DFT results

Experiment gives Dy2S3 (Th3P4 type, I-43d) an optical gap of 3.0 eV (approximate absorption edge, composition near Dy2S3).
Task: estimate the HSE06 result for rhombohedral dysprosium sulfide (Dy2S3) (No. 167) (remark: 4f levels left out).
Answer: theoretical least direct gap 3.62 eV

Measurements on V2O3 (C2/c) find an ordered moment of 1.2 μB (monoclinic, for V, low-temperature insulating phase).
Q: What does r2SCAN give for monoclinic vanadium oxide (V2O3) (No. 15)?
A: The largest atomic moment is 1.37 μB, the magnetisation is 0.00 T, the size of the spin polarisation at Fermi level is 0.0 % and the lead of parallel spins over the best other order is -23 meV per magnetic atom.

Task: estimate the G₀W₀@r²SCAN, before the exciton result for cubic rubidium potassium selenide (RbKSe) (No. 216).
Answer: theoretical band gap by G0W0, before the exciton 3.87 eV

Q: What does r²SCAN+U give for monoclinic Co3TeO6 (No. 15)?
A: The shear modulus is 56 GPa and the Young's modulus is 147 GPa.

Task: estimate the PBE+U result for monoclinic sodium manganese vanadium oxide (NaMnVO4) (No. 9).
Answer: largest atomic moment 4.13 μB, magnetisation 0.00 T and lead of parallel spins over the best other order -8 meV per magnetic atom

Task: estimate the r²SCAN+rVV10 result for triclinic cesium palladium fluoride (CsPdF5) (No. 2).
Answer: density 4.75 g/cm³, energy above competing phases 8 meV/atom and cohesive energy 3.44 eV/atom

Task: estimate the PBE result for rhombohedral sodium niobium selenide (Na3NbSe4) (No. 161).
Answer: density 3.71 g/cm³, energy above competing phases -36 meV/atom and cohesive energy 3.56 eV/atom

In the lab, RbAuF4 (I4/mcm) shows a density of 5.25 g/cm³ (KBrF4 type, powder, X-ray density).
Q: What does PBE0 give for tetragonal rubidium gold fluoride (RbAuF4) (No. 140)?
A: The theoretical least direct gap is 5.66 eV, the density is 4.97 g/cm³ and the energy above competing phases is -110 meV/atom.

Task: estimate the r2SCAN result for hexagonal tungsten chromium osmium carbide (W2Cr7Os3C8) (No. 187).
Answer: volume 9.7 Å³/atom

Task: estimate the r²SCAN+rVV10 result for hexagonal intermetallic NaAgBi (No. 187).
Answer: formation energy -0.21 eV/atom

Task: estimate the r²SCAN+rVV10 result for rhombohedral titanium iron silicide (TiFe5Si2) (No. 166).
Answer: magnetic moment 0.50 μB/atom

Task: estimate the HSE06 result for rhombohedral lanthanum scandium oxide (La3ScO6) (No. 146).
Answer: theoretical band gap 5.50 eV